Calculated properties

| Compound | Symmetry | Case | Functional | Result |
|---|---|---|---|---|
| AlB2-type yttrium diboride | P6/mmm, No. 191 | - | vdW-DF2 | electronic DOS in a window of about ±0.4 eV centered on the Fermi energy 0.331 states/eV per atom |
| ordered V2Si0.25Ge0.75 | P422, No. 89 | at the lattice parameters of Mo8SiGe3 | PBEsol | electronic DOS in a window of about ±0.4 eV centered on the Fermi energy 1.161 states/eV per atom |
| Sc2IrAg | Immm | - | HSE06 | electronic DOS in a window of about ±0.4 eV centered on the Fermi energy 0.466 states/eV per atom |
| NiPdAu2Sb8 | I4/mmm, No. 139 | - | r²SCAN | electronic DOS in a window of about ±0.4 eV centered on the Fermi energy 0.417 states/eV per atom |
| Ta3ZrTi2N6 | P4/mmm | - | r²SCAN | electronic DOS in a window of about ±0.4 eV centered on the Fermi energy 0.421 states/eV per atom |
| PdTeSe | P21/c | -0.8% uniaxial strain along [010] | rVV10 | electronic DOS in a window of about ±0.4 eV centered on the Fermi energy 0.574 states/eV per atom; ΔE vs. the undeformed cell 0.273 meV per atom; axial stress under uniaxial loading (tensile positive) -0.421 GPa |
| W2TiMoS8 | Pmm2, No. 25 | - | r²SCAN+rVV10 | electronic DOS in a window of about ±0.4 eV centered on the Fermi energy 0.252 states/eV per atom |
| Pb9Te2Se | C2/m, No. 12 | - | HSE06 | electronic DOS in a window of about ±0.4 eV centered on the Fermi energy 0.435 states/eV per atom |
| La6Sb3Se2S | C2/m, No. 12 | - | r²SCAN+SOC | electronic DOS in a window of about ±0.4 eV centered on the Fermi energy 0.452 states/eV per atom |
| hcp cadmium | - | - | MS0 | electronic DOS in a window of about ±0.4 eV centered on the Fermi energy 0.214 states/eV per atom |
| TiW3S6Te2 | P3m1, No. 156 | - | PBEsol | electronic DOS in a window of about ±0.4 eV centered on the Fermi energy 0.172 states/eV per atom |
| Ge5Se6 | C2/m, No. 12 | - | r²SCAN+rVV10 | electronic DOS in a window of about ±0.4 eV centered on the Fermi energy 0.404 states/eV per atom |